[PBEsol on HSE06 geometries] HfSiO4 in I41/amd, P on Si's site next to Si on Hf's site, charge 0, spin 1/2, about C1 symmetry, nucleus: P with 4 O at 1.50 to 1.57 Å, part of the defect, 3.39 Å from the atom with the most spin (remark: the isotropic part lacks core polarization; in a test radical the isotropic part was over 25% off the all-electron value): isotropic ³¹P hyperfine coupling a = 0.50 MHz, axial ³¹P hyperfine coupling b (A∥ = a + 2b) = 2.06 MHz